Calculated properties

HSE06 ΔSCF on r2SCAN+rVV10 geometries predicts that a B atom (bonded to 3 H, and to O of the surface) of intact adsorbed BH3 on a-HfO2 (6.7 OH/nm²) (coverage 0.84 per nm²) (remark: not checked against measurements; one small patch, and a learned potential made the glass) has a shift in B 1s core ionisation energy relative to boron attached to 3 H in BH3 gas of -3.80 eV. PBEsol ΔSCF on r2SCAN geometries predicts that B on the Mg site next to Ti on the Mg site (B_Mg–Ti_Mg) in cubic magnesium monoxide (Fm-3m) (charge +3, atom: B with 3 O at 1.40 to 1.41 Å and 3 Mg at 2.44 Å, part of the defect) (remark: such values missed their lab check, which had only other elements) has a ΔE_B(B 1s) relative to B_Mg (q = +1) of 0.59 eV. r2SCAN ΔSCF on r2SCAN+rVV10 geometries predicts that a B atom (in BCl2; bonded to 2 Cl, and to O of the surface) of reacted BCl3 (split into BCl2 (on O and Zn) and Cl (on Zn)) on bare (10-10) facet of hexagonal wurtzite ZnO (coverage 0.75 per nm²) (remark: not checked against measurements; other products may be lower; less sure, as electrons probably drifted into a level that the hole pulls down) has a shift in B 1s core ionisation energy relative to boron attached to 3 Cl in BCl3 gas of -1.48 eV and a core-hole screening part of the B 1s CLS relative to B coordinated to 3 Cl in an isolated BCl3 molecule of -1.39 eV. r2SCAN ΔSCF predicts that B on the Al site next to Hf on the Al site (B_Al–Hf_Al) in wurtzite aluminium nitride (P63mc) (charge +1, atom: B with 4 N at 1.63 to 1.69 Å, part of the defect) (remark: such values missed their lab check, which had only other elements) has a ΔE_B(B 1s) relative to B_Al (q = 0) of 0.49 eV, an initial-state component of the B 1s XPS chemical shift, referenced to boron substituting for aluminum in the 0 charge state of 0.49 eV and a final-state contribution to the B 1s core-level shift relative to B on the Al site in charge state 0 of 0.00 eV. PBEsol ΔSCF on r2SCAN+rVV10 geometries predicts that a B atom (in BBr2; bonded to 2 Br, and to O of the surface) of the adsorbed product of the step O-H* + BBr3 → O-BBr2* + HBr on α-cristobalite SiO2(101) with 4.9 Q³ silanols/nm² (coverage 0.61 per nm²) (remark: not checked against measurements; the product may have lower forms) has a shift in B 1s core ionisation energy relative to boron attached to 3 Br in BBr3 gas of -0.53 eV.